Within rev-vdW-DF2, the band of the bend of OH bonded to Si (the highest in wavenumber of 3 such; one mode per cell) at the reacting site after the step Hf-O-H* + ZnEt2 → Hf-O-ZnEt* + C2H6 (earlier: HfCl4 binds at O-H and loses Cl as HCl, then H2O replaces the grafted group's Cl with OH, releasing HCl (three times)) on α-cristobalite SiO2(101) with 4.9 single silanols per nm² (1.6 nm² cell) (remark: such values missed their lab check in r2SCAN+rVV10; the product may have lower forms) is found to have a ν̃_harm of 1048 cm^-1.